First-principles data

formula; symmetry; case; functional; remark; result
Mn3CoRuGe3 (manganese cobalt ruthenium germanide); P6322, No. 182; -; MACE-MPA-0 (machine-learned potential); -; lowest optical phonon frequency at Γ (imaginary shown as negative) 62.79 cm⁻¹
MgHg2ZnTe4 (magnesium mercury zinc telluride); I-4, No. 82; -; MACE-MPA-0 (machine-learned potential); -; lowest optical phonon frequency at Γ (imaginary shown as negative) 28.62 cm⁻¹
intermetallic TaRhGa; Pnma, No. 62; -; PBEsol; -; lowest optical phonon frequency at Γ (imaginary shown as negative) 54.76 cm⁻¹
TlLuTe2; P63/mmc; -; MACE-MPA-0 (machine-learned potential); -; lowest optical phonon frequency at Γ (imaginary shown as negative) 24.48 cm⁻¹
intermetallic MnOs6Ga6; Immm, No. 71; -; PET-OMat-S (machine-learned potential); doubtful: it relaxed to a cell whose proportions differ from the given one's by over 8%; lowest optical phonon frequency at Γ (imaginary shown as negative) -61.40 cm⁻¹
intermetallic Ba2SnBi2; Immm, No. 71; -; MACE-MPA-0 (machine-learned potential); -; lowest optical phonon frequency at Γ (imaginary shown as negative) 34.58 cm⁻¹
NaBaLaBr6; P3; -; PET-MAD-S 1.6 (machine-learned potential); -; lowest optical phonon frequency at Γ (imaginary shown as negative) 54.14 cm⁻¹
intermetallic Au5NiBi; P4/mmm, No. 123; -; LDA; -; lowest optical phonon frequency at Γ (imaginary shown as negative) 49.79 cm⁻¹
NbNi2Si (niobium nickel silicide); Fm-3m, No. 225; -; PBEsol; -; "lowest optical phonon frequency at Γ (imaginary shown as negative) 126.6 cm⁻¹; RI at 193 nm 1.750"
LiScZr2O6 (lithium scandium zirconium oxide); R3, No. 146; -; SevenNet-0+D3(BJ) (machine-learned potential); -; lowest optical phonon frequency at Γ (imaginary shown as negative) 163.6 cm⁻¹
intermetallic TaIr3Al2; P4/mmm, No. 123; -; PBEsol; -; lowest optical phonon frequency at Γ (imaginary shown as negative) 90.91 cm⁻¹
Ba2MnB2O6; R-3m, No. 166; -; SevenNet-l3i5 (machine-learned potential); not the ground state; lowest optical phonon frequency at Γ (imaginary shown as negative) 20.39 cm⁻¹
intermetallic Co2Sn3Pb; Fmm2, No. 42; -; PBEsol; -; lowest optical phonon frequency at Γ (imaginary shown as negative) 91.74 cm⁻¹
HfMn3Zn8; P3m1; -; MACE-MPA-0 (machine-learned potential); -; lowest optical phonon frequency at Γ (imaginary shown as negative) 15.22 cm⁻¹
Sn9Si7; P3m1; -; SevenNet-l3i5 (machine-learned potential); -; lowest optical phonon frequency at Γ (imaginary shown as negative) 17.55 cm⁻¹
YCr2AlO6; R3; -; HSEsol; -; lowest optical phonon frequency at Γ (imaginary shown as negative) 174.4 cm⁻¹
intermetallic La3Cd2Sn4; C2/m, No. 12; -; PET-OMAD-S (machine-learned potential); -; lowest optical phonon frequency at Γ (imaginary shown as negative) 43.28 cm⁻¹
TaNb5C6 (tantalum niobium carbide); Amm2, No. 38; -; PET-OMat-S (machine-learned potential); -; lowest optical phonon frequency at Γ (imaginary shown as negative) 71.35 cm⁻¹
Na3In3Ga2N6 (sodium indium gallium nitride); P-6, No. 174; -; SevenNet-l3i5 (machine-learned potential); -; lowest optical phonon frequency at Γ (imaginary shown as negative) 63.90 cm⁻¹
Mg2HgZn2S5 (magnesium mercury zinc sulfide); I-4m2, No. 119; -; PET-OMat-S+D3(BJ) (machine-learned potential); -; lowest optical phonon frequency at Γ (imaginary shown as negative) 34.26 cm⁻¹
intermetallic MnCoGa; I4mm, No. 107; -; PET-OMat-S (machine-learned potential); -; lowest optical phonon frequency at Γ (imaginary shown as negative) 193.6 cm⁻¹
PuSi3 (plutonium silicide); Pm-3m, No. 221; -; MACE-MPA-0 (machine-learned potential); not the ground state; lowest optical phonon frequency at Γ (imaginary shown as negative) -34.03 cm⁻¹
C22H18Cl2N2Pd; P-1; at 2 GPa; rVV10; -; lowest optical phonon frequency at Γ (imaginary shown as negative) 60.98 cm⁻¹
MoPd3; P63/mmc; -; HSE06; -; lowest optical phonon frequency at Γ (imaginary shown as negative) 93.19 cm⁻¹